Computed values

With binary-encounter-Bethe (BEB) theory on Hartree-Fock orbitals with an ωB97M-V threshold, we obtain for gaseous Ti(NMe2)3(SMe) (name: tris(dimethylamido)(methanethiolato)titanium) (remark: not checked against measurements) a kiz (Maxwellian, Te = 2 eV) of 1.2e-15 m³/s, a kiz (Maxwellian, Te = 3 eV) of 8.2e-15 m³/s, a kiz (Maxwellian, Te = 5 eV) of 4.7e-14 m³/s and a kiz (Maxwellian, Te = 10 eV) of 2.3e-13 m³/s.